Computed values

GGA-PBEsol predicts that Ta2GeC [R3m] has a density of states within about 0.2 eV of the Fermi level of 0.314 states/eV per atom and a mean Fermi velocity of 5.991 10⁵ m/s.

r²SCAN predicts that MoRh [Cmmm] has a density of states within about 0.2 eV of the Fermi level of 0.870 states/eV per atom, a mean Fermi velocity of 3.688 10⁵ m/s, a Drude plasma energy (mean over directions) of 5.395 eV and a resistivity times mean free path, ρλ (mean over directions) of 8.125 10⁻¹⁶ Ω m².